First-principles data

formula & symmetry & system & functional & calculated bandgap energy [eV] \\
\hline
CoNiSi$_{2}$ & No. 25 & 1:1 superlattice & HSE06 hybrid DFT & 0.00 \\